First-principles data

formula, functional, remark, magnitude of the TS imaginary frequency with the slab atoms held fixed [cm⁻¹], net Bader charge of the adsorbate at the transition state [e]
the reaction [CH3][N]1[Si]2[N]([CH3])[C]12[CH3]* → cyclo[C(CH3)N(CH3)SiN(CH3)]* on Ru(10-11), rev-vdW-DF2, further bonds break past the saddle, 281, -0.02